DFT results

Re3N (P-6m2), (11-20) surface, 8.4 Å film by PBEsol -> electron work function 4.8 eV